When the reaction O-H* + Hf(OtBu)4 → O-Hf(OtBu)3* + tBuOH (Hf(OtBu)4 = tetrakis(tert-butoxo)hafnium) at a full inhibitor layer of (dimethylamino)trimethylsilane (bound by SiMe3(NMe2) + H* → SiC3H9* + C2H7N; 2.5 per nm²) on non-crystalline HfO₂ with 6.7 surface OH groups per square nanometer (supercell area 1.19 nm², p_gas = 10 Pa) is calculated with transition-state theory on r²SCAN+rVV10 (remark: not checked against measurements; a surface atom is drawn up, over an unknown barrier; an unconfirmed saddle; one patch of a glass that a learned potential made; the top may be a constrained point on the way into the layer; with estimated vibrations), the log10 of the reverse rate constant in s⁻¹ (250 °C) is 11.1 and the log10 of the reaction probability per collision (250 °C) is -15.4.